Simulation summary

compound & symmetry & functional & result \\
\hline
LaAcGa2O6 & R32, No. 155 & HSE06 & calculated E_gap 5.13 eV \\
Pa2Rh6B & P4/mmm & r²SCAN & total magnetic moment per atom 0.00 Bohr magnetons per atom \\
Zr2In3 & P4/m, No. 83 & r²SCAN & calculated density 7.90 g/cm³; energy of cohesion 4.14 eV/atom; electronic DOS g(EF) 0.505 per eV per atom \\
Sc3RhO6 & R-3, No. 148 & r²SCAN+rVV10 & calculated density 4.80 g/cm³; energy of cohesion 6.72 eV/atom \\